DFT results

When AgAu2Sb in Amm2 is calculated with r2SCAN+rVV10 (remark: doubtful), the density of states within about 0.2 eV of the Fermi level is 0.292 states/eV per atom. We ran PBEsol on In2PSb in P4/mmm (cell parameters taken from In2AsSb) and found that its density of states within about 0.2 eV of the Fermi level is 0.604 states/eV per atom and its mean Fermi velocity is 7.304 10⁵ m/s. We ran PBE+U on Ni6O8Pb in I4/m and found that its energy of formation is -0.98 eV/atom. We ran PBE on Hf2KLaO6 in P4/mmm and found that its mean electron mass is 0.58 m_e. We ran LDA on GaInN2 in P3m1 (remark: without LO-TO splitting) and found that its top optical phonon is 668 cm-1. We ran rSCAN on HfZrNi6 in P-6m2 (+3% uniaxial strain along [11-20]) and found that its density of states within about 0.2 eV of the Fermi level is 0.259 states/eV per atom. We ran LDA on In3N4Sc in Cm and found that its calculated smallest direct gap is 0.841 eV. We ran RPBE on Mg2CdHgTe4 in Cm (-1.5% biaxial strain in the (001) plane) and found that its hole mass (harmonic mean over directions) is 0.272 m_e, its energy relative to the unstrained cell is 2.191 meV/atom and its mean in-plane stress, positive in tension is -0.650 GPa. When Fe9Ni in P-6m2 is calculated with r2SCAN, the density is 7.845 g/cm³, the mean distance to the nearest neighbour is 2.517 Å, the lattice constant a is 2.517 Å, the lattice constant c is 21.65 Å and the mean distance from the Fe site to its 12 nearest neighbours is 2.567 Å. When FeNiSSe in Pmm2 ((001) in-plane biaxial strain of +2%, no out-of-plane cell relaxation) is calculated with rev-vdW-DF2, the density of states within about 0.4 eV of the Fermi level is 0.743 states/eV per atom, the largest spin moment on one atom is 2.058 μB, the energy relative to the unstrained cell is 5.075 meV/atom and the mean in-plane stress, positive in tension is 2.418 GPa. We ran PBEsol on AlBGaN3 in P3m1 (under an applied pressure of 5 GPa) and found that its calculated smallest direct gap is 3.416 eV. We ran PBEsol on Hf2NbO8Zr in I-42m and found that its volume is 10.8 Å³/atom.